| Formula | Space group | Theory | Formation energy from the elements [eV/atom] |
|---|---|---|---|
| Ba12MgAg5 | Immm, #71 | r2SCAN | -0.1 |